Computed values

Task: estimate the r²SCAN result for FeMn2Nb3 [P4/mmm].
Answer: elastic constant C13 139.6 GPa, elastic constant C33 334.6 GPa, elastic constant C44 72.98 GPa, largest spin moment on one atom 1.788 μB, Poisson's ratio (Hill average) 0.322 and longitudinal speed of sound in a polycrystal 6.172 km/s

Task: estimate the r²SCAN result for AgBPt2 [P-3m1].
Answer: elastic constant C13 159.4 GPa, elastic constant C33 203.3 GPa, elastic constant C44 61.74 GPa, Drude plasma energy (mean over directions) 5.275 eV, Drude plasma energy (in the basal plane) 4.875 eV and Drude plasma energy (along c) 5.995 eV

Task: estimate the HSE06 result for VCuAl2 [P4/mmm].
Answer: elastic constant C13 91.44 GPa, elastic constant C33 236.8 GPa, elastic constant C44 94.99 GPa, Poisson's ratio (Hill average) 0.232, longitudinal speed of sound in a polycrystal 7.140 km/s and transverse speed of sound in a polycrystal 4.217 km/s

Q: What does vdW-DF-C09 give for CsHgNaSe2 [I-4m2]?
A: The elastic constant C13 is 14.52 GPa, the elastic constant C33 is 29.39 GPa, the elastic constant C44 is 12.85 GPa, the Poisson's ratio (Hill average) is 0.254, the longitudinal speed of sound in a polycrystal is 2.681 km/s and the transverse speed of sound in a polycrystal is 1.539 km/s.

Q: What does PBEsol give for C4Sn3Ti [P3m1]?
A: The elastic constant C13 is 72.35 GPa, the elastic constant C33 is 270.5 GPa, the elastic constant C44 is 52.87 GPa, the Poisson's ratio (Hill average) is 0.286, the longitudinal speed of sound in a polycrystal is 6.208 km/s and the transverse speed of sound in a polycrystal is 3.397 km/s.

Q: What does PBEsol give for CsCuTe [P6_3/mmc]?
A: The elastic constant C13 is 12.37 GPa, the elastic constant C33 is 46.90 GPa, the elastic constant C44 is 14.15 GPa, the Poisson's ratio (Hill average) is 0.263, the longitudinal speed of sound in a polycrystal is 3.194 km/s and the transverse speed of sound in a polycrystal is 1.812 km/s.

Task: estimate the PBEsol result for O8Si2TaY [I-4m2].
Answer: elastic constant C13 137.7 GPa, elastic constant C33 486.1 GPa, elastic constant C44 93.93 GPa, Poisson's ratio (Hill average) 0.302, longitudinal speed of sound in a polycrystal 7.784 km/s and transverse speed of sound in a polycrystal 4.147 km/s

Q: What does N12 give for LiNbO3-type MgO3Ti?
A: The elastic constant C13 is 93.76 GPa, the elastic constant C33 is 267.8 GPa, the elastic constant C44 is 69.22 GPa, the Poisson's ratio (Hill average) is 0.290, the longitudinal speed of sound in a polycrystal is 8.387 km/s and the transverse speed of sound in a polycrystal is 4.558 km/s.
In experiments on MgO3Ti (ilmenite structure, R-3), the longitudinal speed of sound is 8.38 km/s (polycrystal) and the transverse speed of sound is 4.49 km/s (polycrystal).

Q: What does PBEsol give for Cl6InTl2Y [R3]?
A: The elastic constant C13 is 15.01 GPa, the elastic constant C33 is 14.25 GPa, the elastic constant C44 is 6.04 GPa, the Poisson's ratio (Hill average) is 0.396, the longitudinal speed of sound in a polycrystal is 2.291 km/s and the transverse speed of sound in a polycrystal is 0.952 km/s.

Q: What does PBEsol give for AlGa2N4Sc [I-4]?
A: The elastic constant C13 is 150.3 GPa, the elastic constant C33 is 232.6 GPa, the elastic constant C44 is 107.8 GPa, the Poisson's ratio (Hill average) is 0.317, the longitudinal speed of sound in a polycrystal is 7.665 km/s and the transverse speed of sound in a polycrystal is 3.969 km/s.

Q: What does PBEsol give for Bi2Cs2MgSr [P-4m2]?
A: The elastic constant C13 is 10.48 GPa, the elastic constant C33 is 25.19 GPa, the elastic constant C44 is 5.50 GPa, the Poisson's ratio (Hill average) is 0.283, the longitudinal speed of sound in a polycrystal is 2.335 km/s and the transverse speed of sound in a polycrystal is 1.285 km/s.

Task: estimate the PBEsol result for CdMgS3Zn [R3m].
Answer: elastic constant C13 45.65 GPa, elastic constant C33 110.4 GPa, elastic constant C44 16.93 GPa, Poisson's ratio (Hill average) 0.355, longitudinal speed of sound in a polycrystal 4.941 km/s and transverse speed of sound in a polycrystal 2.340 km/s